compound	method	remark	result
amorphous B38Ca33Al29 oxynitride with 44% N	r2SCAN with HSE06's shift	a learned potential made the glass	calculated Tauc gap 4.731 eV; refractive index at 633 nm 1.799
a-Si0.64Al0.36O0.642N0.785	r2SCAN+rVV10	a learned potential made the glass; this method failed its lab check; its conductivities tend to be low	Allen-Feldman thermal conductivity at 300 K 1.30 W/(m K); thermal diffusivity at 300 K 0.606 mm²/s
amorphous 77.3TiO2–18.4Nb2O5–4.3Ta2O5 (mol%)	r2SCAN+rVV10	a learned potential made the glass	mean Born charge (Nb) 6.47 e; mean Born charge (O) -2.64 e; mean Born charge (Ta) 6.79 e; mean Born charge (Ti) 5.39 e
amorphous 49.6Y2O3–25.6HfO2–10.4La2O3–14.4SiO2 (mol%)	r2SCAN+rVV10	a learned potential made the glass	density 5.789 g/cm³; Young's modulus 103.975 GPa; mean coordination of the cations 6.152; mean bond length 2.254 Å; formation energy -3.740 eV/atom
amorphous 57.3Ta2O5–38.7SiO2–4Al2O3 (mol%)	r2SCAN+rVV10	a learned potential made the glass	Cahill-Pohl minimum thermal conductivity at 300 K 0.74 W/(m K); Cahill-Pohl minimum thermal conductivity at high temperature 0.79 W/(m K); longitudinal speed of sound 3.92 km/s; transverse speed of sound 2.28 km/s
amorphous 32.8Ga2O3–19.8In2O3–27.5ZnO–19.8SnO2 (mol%)	r2SCAN with HSE06's shift	a learned potential made the glass	refractive index at 633 nm 1.997
amorphous 83.6SiO2–5.8Sc2O3–10.6TiO2 (mol%)	r2SCAN meta-GGA	a learned potential made the glass	formation energy -3.004 eV/atom
a-As40Se60	r2SCAN+rVV10	a learned potential made the glass; this method failed its lab check; its conductivities tend to be low	Allen-Feldman thermal conductivity at 300 K 0.149 W/(m K); thermal diffusivity at 300 K 0.111 mm²/s
a-Si0.88Zr0.12O0.412N1.059	r2SCAN meta-GGA	a learned potential made the glass	static dielectric constant 9.080
a-Ga22Ge15Se63	r2SCAN+rVV10	a learned potential made the glass	mean Born charge (Ga) 2.44 e; mean Born charge (Ge) 2.46 e; mean Born charge (Se) -1.44 e
amorphous B42N36Si22 at 2.821 g/cm³	r2SCAN+rVV10	a learned potential made the glass	pressure 5.4 GPa
amorphous 65Al2O3–35La2O3 (mol%)	r2SCAN+rVV10	a learned potential made the glass; this method failed its lab check; its conductivities tend to be low	Allen-Feldman thermal conductivity (100 K) 0.417 W/(m K); Allen-Feldman thermal conductivity (150 K) 0.605 W/(m K); Allen-Feldman thermal conductivity (200 K) 0.744 W/(m K); Allen-Feldman thermal conductivity (250 K) 0.844 W/(m K); Allen-Feldman thermal conductivity (400 K) 1.01 W/(m K); Allen-Feldman thermal conductivity (500 K) 1.06 W/(m K)